triclinic C<sub>24</sub>H<sub>46</sub>Cl<sub>2</sub>P<sub>2</sub>Pd [P-1] | r2SCAN+rVV10 | nearest-neighbour bond length d(C–H) 1.09 Å | nearest-neighbour bond length d(C–P) 1.83 Å | nearest-neighbour bond length d(Pd–Cl) 2.32 Å | nearest-neighbour bond length d(Pd–P) 2.32 Å
hexagonal AgZn<sub>3</sub>Al<sub>3</sub> [P6<sub>3</sub>/m] | r²SCAN | imaginary part of the dielectric constant due to interband transitions at 3 eV 7.4 | imaginary part of the dielectric constant due to interband transitions at 5 eV 1.7
Ti6NbGa5 [Immm] | r²SCAN | net magnetization 0.1 μ_B/atom
tetragonal Y<sub>4</sub>PS<sub>3</sub> [I4/mmm] | r²SCAN | volume-normalised absorption cross-section of a small spherical particle in water over 400–700 nm 43 μm²/μm³ | volume-normalised absorption cross-section of a small spherical particle in water over 700–1350 nm 5.1 μm²/μm³
trigonal KGeIO<sub>6</sub> [P312] | r²SCAN | electron effective mass in the ab plane 0.55 m_e | electron mass parallel to the c-axis 1.2 m_e
Am(CO3)F [P-62m] | r²SCAN | V/N 12 Å³/atom
rhombohedral Ti<sub>3</sub>ON [R3c] | r²SCAN | shear modulus G 125 GPa | E 318 GPa | Poisson coefficient 0.27 | mass density 5.19 g/cm3 | B 229 GPa | universal elastic anisotropy (A<sub>U</sub>) 0.12
Cs3AlGe2O7 [C2/c] | r²SCAN | m<sub>e</sub>* 0.43 m_e
C6H6FeN3O2S [P-1] | r2SCAN+rVV10 | energy spacing of the two uppermost valence bands 0.12 eV
monoclinic La<sub>2</sub>CuPN [P2<sub>1</sub>/m] | r²SCAN | L* 62 | a* value 1 | b* value -6 | chroma C* 6
triclinic C<sub>13</sub>H<sub>13</sub>ClN<sub>4</sub>O<sub>6</sub> [P-1] | r2SCAN+rVV10 | average net Bader charge per C atom 0.39 e | average net Bader charge per H atom 0.17 e | average net Bader charge per O atom -1.02 e | average net Bader charge per N atom -1.14 e | average net Bader charge per Cl atom 3.30 e
orthorhombic KTl<sub>2</sub>CdCl<sub>5</sub> [Immm] | r2SCAN+rVV10 | average net Bader charge per K atom 0.91 e | average net Bader charge per Tl atom 0.75 e | average net Bader charge per Cd atom 1.21 e | average net Bader charge per Cl atom -0.72 e